Simulation summary

With r²SCAN, we obtain for tetragonal Al2Tb3 [No. 136] a ρ of 6.77 g/cm³, a formation energy ΔE_cp relative to the most competing phases of 18 meV atom⁻¹ and a DOS(E_F) of 0.71 per eV per atom. Measurements on Al2Tb3 (phase not stated) find a density of 6.833 g/cm³ (X-ray density).
With r2SCAN+rVV10, we obtain for rhombohedral La7CaSi8Te24 [No. 146] a ρ of 5.04 g/cm³, a formation energy ΔE_cp relative to the most competing phases of 113 meV atom⁻¹, a cohesive energy of the solid of 4.14 eV/atom and a DOS(E_F) of 0.49 per eV per atom.